{"compound": "cubic ZnGe₂", "space_group": "Fm3̄m, No. 225", "method": "r²SCAN+rVV10", "Drude plasma energy (mean over directions) [eV]": 9.136, "resistivity times mean free path, ρλ (mean over directions) [10⁻¹⁶ Ω m²]": 8.617}
{"compound": "cubic KSrMg₄", "space_group": "F4̄3m, No. 216", "method": "DFT (r2SCAN)", "Drude plasma energy (mean over directions) [eV]": 4.181, "resistivity times mean free path, ρλ (mean over directions) [10⁻¹⁶ Ω m²]": 16.89}
{"compound": "cubic MgScCuSn", "space_group": "F4̄3m, No. 216", "system": "in the MgScPdSn lattice", "method": "DFT-PBEsol", "Drude plasma energy (mean over directions) [eV]": 3.680, "resistivity times mean free path, ρλ (mean over directions) [10⁻¹⁶ Ω m²]": 21.86}
{"compound": "cubic Y₃AlN", "space_group": "Pm3̄m, No. 221", "method": "DFT-PBEsol", "Drude plasma energy (mean over directions) [eV]": 3.222, "resistivity times mean free path, ρλ (mean over directions) [10⁻¹⁶ Ω m²]": 22.16, "Poisson's ratio (Hill average)": 0.200, "longitudinal speed of sound in a polycrystal [km/s]": 6.268, "transverse speed of sound in a polycrystal [km/s]": 3.838, "elastic Debye temperature [K]": 456.5}
{"compound": "tetragonal Sc₃Pd₂Ga", "space_group": "P4/mmm, No. 123", "method": "DFT-PBEsol", "Drude plasma energy (mean over directions) [eV]": 4.293, "Drude plasma energy (in the basal plane) [eV]": 4.721, "Drude plasma energy (along c) [eV]": 3.273, "resistivity times mean free path, ρλ (mean over directions) [10⁻¹⁶ Ω m²]": 13.42, "resistivity times mean free path, ρλ (in the basal plane) [10⁻¹⁶ Ω m²]": 11.32, "resistivity times mean free path, ρλ (along c) [10⁻¹⁶ Ω m²]": 21.34}
{"compound": "MgSn2", "space_group": "R32", "method": "DFT-PBEsol", "Drude plasma energy (mean over directions) [eV]": 7.823, "Drude plasma energy (in the basal plane) [eV]": 8.358, "resistivity times mean free path, ρλ (mean over directions) [10⁻¹⁶ Ω m²]": 8.968, "resistivity times mean free path, ρλ (in the basal plane) [10⁻¹⁶ Ω m²]": 8.246, "resistivity times mean free path, ρλ (along c) [10⁻¹⁶ Ω m²]": 10.87}
{"compound": "Mg2Ni", "space_group": "I4/mcm", "method": "DFT (r2SCAN)", "Drude plasma energy (mean over directions) [eV]": 4.040, "Drude plasma energy (in the basal plane) [eV]": 4.407, "Drude plasma energy (along c) [eV]": 3.180, "resistivity times mean free path, ρλ (mean over directions) [10⁻¹⁶ Ω m²]": 18.05, "resistivity times mean free path, ρλ (in the basal plane) [10⁻¹⁶ Ω m²]": 15.48, "resistivity times mean free path, ρλ (along c) [10⁻¹⁶ Ω m²]": 27.05}
{"compound": "trigonal LaZrCu₂Sb₂", "space_group": "P3̄m1, No. 164", "method": "DFT (r2SCAN)", "Drude plasma energy (mean over directions) [eV]": 3.040, "Drude plasma energy (in the basal plane) [eV]": 2.983, "Drude plasma energy (along c) [eV]": 3.151, "resistivity times mean free path, ρλ (mean over directions) [10⁻¹⁶ Ω m²]": 24.15, "resistivity times mean free path, ρλ (in the basal plane) [10⁻¹⁶ Ω m²]": 25.19, "resistivity times mean free path, ρλ (along c) [10⁻¹⁶ Ω m²]": 22.29}
{"compound": "orthorhombic La₂RuGe", "space_group": "Amm2, No. 38", "method": "DFT-PBEsol", "remark": "doubtful", "Drude plasma energy (mean over directions) [eV]": 3.011, "resistivity times mean free path, ρλ (mean over directions) [10⁻¹⁶ Ω m²]": 22.35, "transverse speed of sound in a polycrystal [km/s]": 1.585, "elastic Debye temperature [K]": 184.0}
{"compound": "cubic Sr₂Cu", "space_group": "Fm3̄m, No. 225", "method": "DFT-PBEsol", "Drude plasma energy (mean over directions) [eV]": 3.476, "resistivity times mean free path, ρλ (mean over directions) [10⁻¹⁶ Ω m²]": 16.52, "Poisson's ratio (Hill average)": 0.388}
{"compound": "trigonal HfNi₂As₂", "space_group": "P3̄m1, No. 164", "method": "DFT-PBEsol", "Drude plasma energy (mean over directions) [eV]": 4.936, "Drude plasma energy (in the basal plane) [eV]": 4.896, "Drude plasma energy (along c) [eV]": 5.015, "resistivity times mean free path, ρλ (mean over directions) [10⁻¹⁶ Ω m²]": 10.87, "resistivity times mean free path, ρλ (in the basal plane) [10⁻¹⁶ Ω m²]": 10.93, "resistivity times mean free path, ρλ (along c) [10⁻¹⁶ Ω m²]": 10.74}
{"compound": "cubic TaMoZn₄", "space_group": "F4̄3m, No. 216", "method": "DFT-PBEsol", "Drude plasma energy (mean over directions) [eV]": 3.434, "resistivity times mean free path, ρλ (mean over directions) [10⁻¹⁶ Ω m²]": 16.22, "Poisson's ratio (Hill average)": 0.250, "longitudinal speed of sound in a polycrystal [km/s]": 5.508, "transverse speed of sound in a polycrystal [km/s]": 3.178, "elastic Debye temperature [K]": 437.3}
{"compound": "cubic YScAl₄", "space_group": "F4̄3m, No. 216", "method": "DFT-PBEsol", "Drude plasma energy (mean over directions) [eV]": 3.651, "resistivity times mean free path, ρλ (mean over directions) [10⁻¹⁶ Ω m²]": 15.82, "Poisson's ratio (Hill average)": 0.205, "longitudinal speed of sound in a polycrystal [km/s]": 7.000, "transverse speed of sound in a polycrystal [km/s]": 4.263, "elastic Debye temperature [K]": 527.0}
{"compound": "tetragonal Sc₃Ir₂Cu", "space_group": "P4/mmm, No. 123", "method": "DFT (r2SCAN)", "Drude plasma energy (mean over directions) [eV]": 4.722, "Drude plasma energy (in the basal plane) [eV]": 4.370, "Drude plasma energy (along c) [eV]": 5.358, "resistivity times mean free path, ρλ (mean over directions) [10⁻¹⁶ Ω m²]": 13.74, "resistivity times mean free path, ρλ (in the basal plane) [10⁻¹⁶ Ω m²]": 15.65, "resistivity times mean free path, ρλ (along c) [10⁻¹⁶ Ω m²]": 11.04}
{"compound": "monoclinic LaNiAl", "space_group": "C2/m, No. 12", "method": "DFT-PBEsol", "remark": "doubtful", "Drude plasma energy (mean over directions) [eV]": 3.088}
{"compound": "BaCaSb2N2", "space_group": "P-4m2", "method": "DFT-PBEsol", "Drude plasma energy (mean over directions) [eV]": 3.693, "Drude plasma energy (in the basal plane) [eV]": 4.372, "resistivity times mean free path, ρλ (mean over directions) [10⁻¹⁶ Ω m²]": 20.15, "resistivity times mean free path, ρλ (in the basal plane) [10⁻¹⁶ Ω m²]": 14.64}
{"compound": "rhombohedral ordered ScSi₁.₅Ge₀.₅", "space_group": "R3̄m, No. 166", "system": "in the Sc₂Al₃Ge lattice", "method": "DFT-PBEsol", "Drude plasma energy (mean over directions) [eV]": 5.817, "Drude plasma energy (in the basal plane) [eV]": 5.830, "Drude plasma energy (along c) [eV]": 5.789, "resistivity times mean free path, ρλ (mean over directions) [10⁻¹⁶ Ω m²]": 7.161, "resistivity times mean free path, ρλ (in the basal plane) [10⁻¹⁶ Ω m²]": 7.220, "resistivity times mean free path, ρλ (along c) [10⁻¹⁶ Ω m²]": 7.047}
{"compound": "rhombohedral LaRuGe₂", "space_group": "R3̄m, No. 166", "method": "DFT (r2SCAN)", "remark": "doubtful", "Drude plasma energy (mean over directions) [eV]": 4.180, "Drude plasma energy (in the basal plane) [eV]": 4.734, "Drude plasma energy (along c) [eV]": 2.756}
{"compound": "tetragonal InZn₅", "space_group": "P4/mmm, No. 123", "method": "DFT-PBEsol", "remark": "doubtful", "Drude plasma energy (mean over directions) [eV]": 10.14, "Drude plasma energy (in the basal plane) [eV]": 10.45, "Drude plasma energy (along c) [eV]": 9.491, "resistivity times mean free path, ρλ (mean over directions) [10⁻¹⁶ Ω m²]": 7.482, "resistivity times mean free path, ρλ (in the basal plane) [10⁻¹⁶ Ω m²]": 7.191, "resistivity times mean free path, ρλ (along c) [10⁻¹⁶ Ω m²]": 8.140}
{"compound": "cubic SrCu₂", "space_group": "Fd3̄m, No. 227", "method": "DFT-PBEsol", "remark": "doubtful", "Drude plasma energy (mean over directions) [eV]": 2.592}
{"compound": "orthorhombic TaV₂W₃", "space_group": "Amm2, No. 38", "system": "in the TaNb₂W₃ lattice", "method": "DFT (r2SCAN)", "remark": "doubtful", "Drude plasma energy (mean over directions) [eV]": 5.549}
{"compound": "tetragonal Ni₂Si (dinickel silicide)", "space_group": "P4/nmm, No. 129", "method": "DFT (r2SCAN)", "Drude plasma energy (mean over directions) [eV]": 3.318, "Drude plasma energy (in the basal plane) [eV]": 3.441, "Drude plasma energy (along c) [eV]": 3.056, "resistivity times mean free path, ρλ (mean over directions) [10⁻¹⁶ Ω m²]": 25.00, "resistivity times mean free path, ρλ (in the basal plane) [10⁻¹⁶ Ω m²]": 22.69, "resistivity times mean free path, ρλ (along c) [10⁻¹⁶ Ω m²]": 31.41, "expt.": "Ni2Si (Pnma): plasma energy 2.4 eV (optical)"}
{"compound": "trigonal In₂GaAs₂Sb", "space_group": "P3̄m1, No. 164", "system": "+1.12% [0001]/[11̄00] shear strain", "method": "DFT (r2SCAN)", "remark": "doubtful: differences from other cells or methods may come from unequal k-meshes, smearings or other settings", "Drude plasma energy (mean over directions) [eV]": 5.968, "resistivity times mean free path, ρλ (mean over directions) [10⁻¹⁶ Ω m²]": 13.82}
{"compound": "hexagonal SrPt₃Si₂", "space_group": "P6/mmm, No. 191", "method": "DFT (r2SCAN)", "Drude plasma energy (mean over directions) [eV]": 5.779, "Drude plasma energy (in the basal plane) [eV]": 4.244, "Drude plasma energy (along c) [eV]": 8.011, "resistivity times mean free path, ρλ (mean over directions) [10⁻¹⁶ Ω m²]": 11.31, "resistivity times mean free path, ρλ (in the basal plane) [10⁻¹⁶ Ω m²]": 16.13, "resistivity times mean free path, ρλ (along c) [10⁻¹⁶ Ω m²]": 7.078}
{"compound": "cubic La₃SnO", "space_group": "Pm3̄m, No. 221", "method": "DFT-PBEsol", "Drude plasma energy (mean over directions) [eV]": 4.799, "resistivity times mean free path, ρλ (mean over directions) [10⁻¹⁶ Ω m²]": 10.77, "Poisson's ratio (Hill average)": 0.283, "longitudinal speed of sound in a polycrystal [km/s]": 4.209, "transverse speed of sound in a polycrystal [km/s]": 2.316, "elastic Debye temperature [K]": 263.4}
{"compound": "CdGaSn2", "space_group": "P4/mmm", "system": "on the lattice of InGaSn2", "method": "DFT (r2SCAN)", "Drude plasma energy (mean over directions) [eV]": 9.287, "Drude plasma energy (in the basal plane) [eV]": 9.921, "Drude plasma energy (along c) [eV]": 7.867, "resistivity times mean free path, ρλ (mean over directions) [10⁻¹⁶ Ω m²]": 8.285, "resistivity times mean free path, ρλ (in the basal plane) [10⁻¹⁶ Ω m²]": 7.252, "resistivity times mean free path, ρλ (along c) [10⁻¹⁶ Ω m²]": 11.59}
{"compound": "orthorhombic TiTa₃Si₂", "space_group": "Fmm2, No. 42", "method": "DFT-PBEsol", "remark": "doubtful", "Drude plasma energy (mean over directions) [eV]": 3.772}
{"compound": "cubic TiRu₃B", "space_group": "Pm3̄m, No. 221", "method": "DFT-PBEsol", "Drude plasma energy (mean over directions) [eV]": 4.312, "resistivity times mean free path, ρλ (mean over directions) [10⁻¹⁶ Ω m²]": 12.83, "Poisson's ratio (Hill average)": 0.248, "longitudinal speed of sound in a polycrystal [km/s]": 7.157, "transverse speed of sound in a polycrystal [km/s]": 4.143, "elastic Debye temperature [K]": 583.6}
{"compound": "tetragonal CaZnGe", "space_group": "P4/nmm, No. 129", "system": "in the CaZnSn lattice", "method": "DFT-PBEsol", "remark": "doubtful", "Drude plasma energy (mean over directions) [eV]": 2.244, "Drude plasma energy (in the basal plane) [eV]": 2.680, "Drude plasma energy (along c) [eV]": 0.860, "resistivity times mean free path, ρλ (along c) [10⁻¹⁶ Ω m²]": 306.5}
{"compound": "SrSi2", "space_group": "P63mc", "system": "on the lattice of BaSi2", "method": "DFT-PBEsol", "remark": "doubtful: two programs disagree under PBEsol", "Drude plasma energy (mean over directions) [eV]": 2.081, "Drude plasma energy (in the basal plane) [eV]": 2.032}
{"compound": "tetragonal MgLa₄Ga", "space_group": "P4/mmm, No. 123", "method": "DFT (r2SCAN)", "Drude plasma energy (mean over directions) [eV]": 3.620, "Drude plasma energy (in the basal plane) [eV]": 4.176, "Drude plasma energy (along c) [eV]": 2.104, "resistivity times mean free path, ρλ (mean over directions) [10⁻¹⁶ Ω m²]": 13.71, "resistivity times mean free path, ρλ (in the basal plane) [10⁻¹⁶ Ω m²]": 10.60, "resistivity times mean free path, ρλ (along c) [10⁻¹⁶ Ω m²]": 33.16}
{"compound": "tetragonal La₂ScSnN", "space_group": "P4/mmm, No. 123", "method": "DFT (r2SCAN)", "Drude plasma energy (mean over directions) [eV]": 3.211, "Drude plasma energy (in the basal plane) [eV]": 2.977, "Drude plasma energy (along c) [eV]": 3.635, "resistivity times mean free path, ρλ (mean over directions) [10⁻¹⁶ Ω m²]": 15.72, "resistivity times mean free path, ρλ (in the basal plane) [10⁻¹⁶ Ω m²]": 16.54, "resistivity times mean free path, ρλ (along c) [10⁻¹⁶ Ω m²]": 14.29}